According to LDA on r2SCAN+rVV10 geometries, a free-standing (001) film of 6 cation layers cut from polar orthorhombic (Pca21) HfO2 (polar axis c, with 1 × (F⁻ added on the positive face and O replaced by F on the negative face) per 26 Å² cell) (remark: not checked against measurements; rough, as the bare film leaves this phase) has an energy change from the bare film (per pair of charges put on the faces, taking up HF and giving off H2O, negative if favorable) of -1.844 eV.
According to r2SCAN on r2SCAN+rVV10 geometries, a free-standing (001) film of 6 cation layers cut from polar orthorhombic (Pca21) Hf0.5Zr0.5O2 (polar axis c, Hf and Zr in alternate planes, with 1 NH3 taken up on each face per 26 Å² cell, faces named by its polarization as cut) (remark: not checked against measurements; the film left that phase as it relaxed, and what it became depends on the search; rough, as the bare film leaves this phase) has an energy change from the bare film (per NH3 taken up, negative if favorable) of -1.093 eV.
According to one-shot HSE06 on r2SCAN+rVV10 orbitals and geometries, a substrate-free ZrO₂ film with a thickness of 6 cation layers, cut parallel to the (011) plane of the polar Pca21 crystal (P along [001], double-sided H₂O adsorption (3 per face) with 1 H⁺ removed at P+ and re-adsorbed at P−, all per 38 Å² cell) (remark: not checked against measurements; rough, as the bare film leaves this phase) has an energy change from the bare film (per cell, taking up H2O, negative if favorable) of -5.474 eV.